DFT results

substitutional tungsten (W_Ga) near the interface in an amorphous Al₂O₃-on-InGaZnO₄ stack, both layers amorphous, site in the amorphous InGaZnO₄ film, 0.6 Å off interface 2, CN = 5 (O); HISS (remark: one site in one model; one charge is only metastable; the glass itself may hold the carrier; not converged with the cell's size; an unsure charge correction); thermodynamic transition level ε(+2/0) relative to the valence band maximum of amorphous InGaZnO₄ 3.86 eV
α-cristobalite SiO2(101) with 4.9 single silanols per nm², Sb atom (in C4H10O2Sb; bonded to 2 O, and to O of the surface) of the adsorbed product of the step O-H* + Sb(OEt)3 → O-Sb(OEt)2* + EtOH, coverage 0.61 per nm²; r²SCAN ΔSCF on r²SCAN+rVV10 geometries (remark: not checked against measurements; the product may have lower forms); initial-state part of the Sb 3d5/2 shift (relative to Sb bonded to 3 O in gaseous Sb(OEt)3) 0.78 eV